First-principles data

A Ga atom (bonded to 4 O; 3.37 Å from the defect) at an O vacancy holding one H (charge +1; as H on metal; the missing O was bonded to 1 In, 2 Ga and 1 Zn; nearest metals Zn at 2.0 Å, Ga at 2.2 Å, In at 2.3 Å, Zn at 3.3 Å and Ga at 3.4 Å) in amorphous InGaZnO4 was studied in HSE06 on r²SCAN geometries (remark: such values missed their lab check; a learned potential made the glass; includes a lasting rearrangement of the glass), where its gallium-71 quadrupolar coupling C_Q equals 23.0 MHz.